Calculated properties

Within r2SCAN, O interstitial at the Si-core 90° basal Shockley partial dislocation in hexagonal carborundum in P63mc, #186 (4H polytype, Burgers vector 1/3⟨1-100⟩, line along ⟨11-20⟩, glide plane (0001), core structure: glide set, with the single-period reconstruction, one defect per 12.3 Å of line) (remark: this method missed its lab check in Si; the clean core has a lower form, which was corrected for) is found to have a defect–dislocation binding energy at E_F = E_V + 0.51 eV, positive for attraction of 3.79 eV and a defect–dislocation binding energy at E_F = E_V + 2.07 eV, positive for attraction of 3.65 eV.